Computed values

Within RPBE, Mg at the Σ5 (310)[001] symmetric tilt grain boundary in bcc W (boundary loaded with 1.26 solute atoms per nm²) (remark: the same calculation in r2SCAN missed its lab check) is found to have a most negative segregation energy among the sites, from the most stable site in bulk W (negative = attractive) of -0.23 eV.